First-principles data

ZnVBaF$_6$ (P312, #149); HSE06; lowest zone-center optical phonon frequency (negative if imaginary): 82.21 cm-1
K2H6GeO6 (R-3), on the lattice of K2H6PbO6; r²SCAN; average distance from each atom to its closest neighbor: 1.269 Å; mean distance d$_{avg}$ of the 6 nearest atoms from the Ge site: 1.917 Å
As$_2$SSe$_2$ (R-3m, #166), +3% biaxial strain in the (0001) plane; r2SCAN+D3(BJ); calculated smallest valence-to-conduction band gap at the same k-point: 0.385 eV
α-cristobalite GeO2 (P41212), +2% biaxial strain in the (110) plane; PET-OMAD-S (machine-learned potential); E$_{strain}$: 1.452 meV/atom; mean in-plane stress (negative in compression): 0.783 GPa
ordered Mg$_{0.2}$Cd$_{0.2}$Zn$_{0.6}$S (R3m, #160), -1% uniaxial strain along [1-100]; PBEsol (remark: without LO-TO splitting); maximum zone-center phonon frequency (no LO-TO splitting): 390 cm-1
Al$_2$AuPt$_2$Zr$_3$Mg (Amm2, #38); HSE06; volume: 18.3 Å3/atom
ordered MgSn$_{0.5}$Ge$_{0.5}$As$_2$ (I-4, #82); GLLB-SC; directional harmonic mean hole mass ⟨1/m$_h$*⟩⁻¹: 0.232 m₀
Zn$_4$PbS$_3$Se$_2$ (C2/m, #12); HSE06; calculated bandgap energy: 0.66 eV
SnAs$_3$ (Pmm2, #25); HSE06; lowest zone-center optical phonon frequency (negative if imaginary): -120.1 cm-1
Ge3SSe2 (C2/c); CAM-B3LYP; volume: 23.9 Å3/atom
Ge$_3$S$_2$Se (Immm, #71); rSCAN; formation energy per atom: -0.14 eV/atom
PbCs$_2$BrI$_3$ (Immm, #71), +1.6% biaxial strain in the (001) plane; MGGAC; calculated smallest valence-to-conduction band gap at the same k-point: 2.597 eV
MgNaRb$_2$F$_6$ (Fm-3m, #225); r²SCAN; formation energy per atom: -2.93 eV/atom
Ga$_5$N$_4$P (Imm2, #44); HSE06; calculated smallest valence-to-conduction band gap at the same k-point: 0.635 eV
TaAgPtPd (I-4m2); r²SCAN; density of states within about 0.2 eV of the Fermi energy: 0.823 states/eV per atom; mean carrier speed at the Fermi energy: 2.719 10⁵ m/s; polarization-averaged intraband plasma energy: 3.991 eV; in-plane Drude plasma frequency: 4.621 eV; intraband plasma energy for polarisation parallel to the c axis: 2.253 eV; product of resistivity and electron mean free path, averaged over directions: 11.97 10⁻¹⁶ Ω m²
GaAl2P3 (I-4m2), at 0.5 GPa; HSE06; calculated smallest valence-to-conduction band gap at the same k-point: 2.619 eV